Calculations on oxygen interstitial near the heterointerface of an amorphous Al2O3 film on amorphous InGaZn4O7 (1.4 Å into the amorphous Al2O3 from interface 2, bonded to 2 Al + 1 In at charge +1, bonded to 2 Al + 1 In at charge -2) with DFT-HSE06 (remark: one site in one model; the glass itself may hold the carrier; the defect moves or rebonds away from this site; its depth differs with its charge; this method missed its lab check; includes rebonding) yield a total mass-weighted displacement, 0/-2 of 22.0 amu^½ Å.
With HISS, we obtain for Ag on Zn's site in wurtzite ZnO (P63mc) (net spin 2 μB at charge +1 and 1 μB at charge 0) an offset ΔQ of the potential energy curve minima for charge states +1 and 0 of 2.68 amu^½ Å and a max. atomic displacement, +1/0 of 0.18 Å.
With DD-r2SCAN, we obtain for silicon-site antimony (SbSi) in beta-silicon nitride (net spin 0 μB at charge +1 and 1 μB at charge 0) (remark: one charge is never the lowest (negative U)) an offset ΔQ of the potential energy curve minima for charge states +1 and 0 of 2.48 amu^½ Å and a max. atomic displacement, +1/0 of 0.23 Å.
With DFT-HSE06, we obtain for palladium at a substitutional site (PdSi) in diamond cubic silicon (net spin 1 μB at charge +1 and 0 μB at charge 0) (remark: the spin is unsure) an offset ΔQ of the potential energy curve minima for charge states +1 and 0 of 2.82 amu^½ Å and a max. atomic displacement, +1/0 of 0.17 Å.
With DFT-HSE06, we obtain for gallium-site arsenic (AsGa) in wurtzite gallium nitride (net spin 1 μB at charge +1 and 0 μB at charge 0) (remark: one charge is never the lowest (negative U)) an offset ΔQ of the potential energy curve minima for charge states +1 and 0 of 3.46 amu^½ Å and a max. atomic displacement, +1/0 of 0.61 Å.
Calculations on silicon-site iridium (IrSi) in low quartz (silica) (net spin 0 μB at charge +1 and 1 μB at charge 0, in a metastable form at charge 0) with HISS yield an offset ΔQ of the potential energy curve minima for charge states +1 and 0 of 4.33 amu^½ Å and a max. atomic displacement, +1/0 of 0.35 Å.
Calculations on near-interface O vacancy in GeO2/Ge(001) (4.9 Å into the amorphous GeO2 from interface 2, at a site bonded to 2 Ge) with DFT-HSE06 (remark: one site in one model; a metastable level; this method missed its lab check; includes rebonding) yield a total mass-weighted displacement, -1/-2 of 16.8 amu^½ Å.
Calculations on an oxygen divacancy (VO–VO) in β-gallium oxide (C2/m, #12) (on the O site with 3 Ga neighbours at a mean 1.91 Å and the O site with 3 Ga neighbours at a mean 1.87 Å, net spin 1 μB at charge +1 and 0 μB at charge 0, in a metastable form at charge 0) with DFT-r2SCAN (remark: one charge is never the lowest (negative U)) yield an offset ΔQ of the potential energy curve minima for charge states +1 and 0 of 3.90 amu^½ Å and a max. atomic displacement, +1/0 of 0.30 Å.
Calculations on a missing aluminum atom (VAl) in α-alumina (net spin 2 μB at charge +1 and 3 μB at charge 0, in a metastable form at charge +1) with DD-r2SCAN (remark: may be a broken-symmetry spin state; the spin is unsure) yield an offset ΔQ of the potential energy curve minima for charge states +1 and 0 of 1.65 amu^½ Å and a max. atomic displacement, +1/0 of 0.19 Å.
Calculations on a vacant O site near the interface of SiO2 on Si3N4 (2.6 Å into the amorphous SiO2 from interface 2, at a site bonded to 2 Si) with DFT-HSE06 (remark: one site in one model; a metastable level; not converged with the cell's size; this method missed its lab check; includes rebonding) yield a total mass-weighted displacement, +2/+1 of 8.4 amu^½ Å.
Calculations on P on Hf's site in monoclinic HfO2 (P21/c) (net spin 1 μB at charge 0 and 0 μB at charge -1) with HISS (remark: one charge is never the lowest (negative U)) yield an offset ΔQ of the potential energy curve minima for charge states 0 and -1 of 2.19 amu^½ Å and a max. atomic displacement, 0/-1 of 0.14 Å.
Calculations on O vacancy in the vicinity of the a-InGaZnO4/a-Al2O3 interface (6.4 Å into the amorphous InGaZnO4 from interface 1, at a site bonded to 2 In + 2 Zn) with DFT-HSE06 (remark: one site in one model; one charge is only metastable; the glass itself may hold the carrier; the defect moves or rebonds away from this site; not converged with the cell's size; a lower structure may be missing; this method missed its lab check; includes rebonding) yield a total mass-weighted displacement, +2/0 of 18.5 amu^½ Å.
Calculations on a missing aluminum atom (VAl) in wurtzite aluminum nitride (P6_3mc, #186) (net spin 1 μB at charge -2 and 0 μB at charge -3, in a metastable form at charge -2) with DD-r2SCAN yield an offset ΔQ of the potential energy curve minima for charge states -2 and -3 of 1.32 amu^½ Å and a max. atomic displacement, -2/-3 of 0.13 Å.
With DFT-r2SCAN, we obtain for aluminum-site cobalt (CoAl) in zinc-blende aluminum arsenide (net spin 2 μB at charge 0 and 3 μB at charge -1) an offset ΔQ of the potential energy curve minima for charge states 0 and -1 of 1.50 amu^½ Å and a max. atomic displacement, 0/-1 of 0.05 Å.
Calculations on phosphorus-site gallium (GaP) in ZB indium phosphide (net spin 1 μB at charge -1 and 0 μB at charge -2) with DFT-r2SCAN yield an offset ΔQ of the potential energy curve minima for charge states -1 and -2 of 3.17 amu^½ Å and a max. atomic displacement, -1/-2 of 0.12 Å.
Calculations on zirconium-site osmium (OsZr) in monoclinic zirconia (P2_1/c, #14) (net spin 2 μB at charge +2 and 3 μB at charge +1) with DFT-r2SCAN yield an offset ΔQ of the potential energy curve minima for charge states +2 and +1 of 4.47 amu^½ Å and a max. atomic displacement, +2/+1 of 0.47 Å.
With DD-r2SCAN, we obtain for silicon-site rhodium (RhSi) in 4H-silicon carbide (on the hexagonal site of Si, net spin 2 μB at charge -1 and 3 μB at charge -2) an offset ΔQ of the potential energy curve minima for charge states -1 and -2 of 0.60 amu^½ Å and a max. atomic displacement, -1/-2 of 0.08 Å.
With DFT-HSE06, we obtain for interstitial hydrogen near the interfaces of a Hf0.5Zr0.5O2/SiO2 bilayer dielectric on Si(001) (1.4 Å into the amorphous Hf0.5Zr0.5O2 from interface 3, the second interface of SiO2 with Hf0.5Zr0.5O2, bonded to 1 O at charge +1, bonded to 2 Hf + 1 Zr at charge -1) (remark: one site in one model; includes a wider rearrangement of the stack; its depth differs with its charge; this method missed its lab check; includes rebonding) a total mass-weighted displacement, +1/-1 of 10.2 amu^½ Å.
With DFT-HSE06, we obtain for a vacant O site near the interface of SiO2 on the (001) surface of Si0.75Ge0.25 strained to Si (4.5 Å into the amorphous SiO2 from interface 2, at a site bonded to 2 Si) (remark: one site in one model; one charge is only metastable; not converged with the cell's size; this method missed its lab check; includes rebonding) a total mass-weighted displacement, +2/+1 of 9.1 amu^½ Å.
Calculations on a vacancy of O in cubic Y2O3 (Ia-3) (net spin 1 μB at charge +1 and 0 μB at charge 0) with DFT-r2SCAN yield an offset ΔQ of the potential energy curve minima for charge states +1 and 0 of 1.66 amu^½ Å and a max. atomic displacement, +1/0 of 0.08 Å.
With HISS, we obtain for a missing oxygen atom (VO) in InGaZnO4 (IGZO) (P2/m, #10) (with its cations ordered, on the O site with 1 Ga + 3 In neighbours at a mean 2.15 Å, net spin 0 μB at charge +2 and 1 μB at charge +1, in a metastable form at charge +1) (remark: one charge is never the lowest (negative U)) an offset ΔQ of the potential energy curve minima for charge states +2 and +1 of 3.78 amu^½ Å and a max. atomic displacement, +2/+1 of 0.22 Å.
Calculations on hafnium-site tungsten (WHf) in ordered Hf0.5Zr0.5O2 (Pc, #7) (net spin 2 μB at charge 0 and 3 μB at charge -1) with HISS yield an offset ΔQ of the potential energy curve minima for charge states 0 and -1 of 4.19 amu^½ Å and a max. atomic displacement, 0/-1 of 0.31 Å.
With HISS, we obtain for Fe on Ge's site in diamond-cubic Ge (Fd-3m) (net spin 2 μB at charge 0 and 3 μB at charge -1, in a metastable form at charge -1) (remark: the spin is unsure; may be a broken-symmetry spin state) an offset ΔQ of the potential energy curve minima for charge states 0 and -1 of 2.06 amu^½ Å and a max. atomic displacement, 0/-1 of 0.08 Å.
Calculations on a missing arsenic atom (VAs) in zinc-blende gallium arsenide (net spin 1 μB at charge 0 and 0 μB at charge -1) with DD-r2SCAN (remark: one charge is never the lowest (negative U)) yield an offset ΔQ of the potential energy curve minima for charge states 0 and -1 of 10.89 amu^½ Å and a max. atomic displacement, 0/-1 of 0.94 Å.